Si(100)-(2×1), with one OH and one H on each dimer, and every OH on the same side of the row, reaction O-H* + Ti(NMe2)4 → O-Ti(NMe2)3* + HNMe2 (first ligand exchange), 1.18 nm² cell / HSE06-D3(BJ)//r2SCAN+rVV10 (remark: its k-points omit Γ, so the gap may be too wide) / slab LUMO energy relative to vacuum after the reaction step (any gaseous product removed): -2.64 eV
OH-terminated α-cristobalite SiO2(101) with 4.9 OH nm⁻² as single silanols, reaction Mg-O-H* + InMe3 → Mg-O-InMe2* + CH4 (next cycle's ligand exchange; following O-H* + MgCp2 → O-Mg(C5H5)* + CpH and then O-Mg(C5H5)* + H2O → O-Mg(OH)* + CpH; the grafted Mg is bonded to two O and one OH of the surface), 1.63 nm² surface cell / HSE06-D3(BJ)//r2SCAN+rVV10 (remark: the reference surface relaxed to a lower form; the starting fragment isn't quite the equation's) / slab LUMO energy relative to vacuum after the reaction step (any gaseous product removed): -1.24 eV